First-principles data

Task: estimate the r²SCAN result for Ti5Ir4Pt (P4/mmm).
Answer: ρ × λ (worst axis) 14.7 ×10⁻¹⁶ Ω m²

Q: What does r²SCAN give for BaMg2Ga3 (Cmcm)?
A: The ρ × λ (worst axis) is 36.4 ×10⁻¹⁶ Ω m².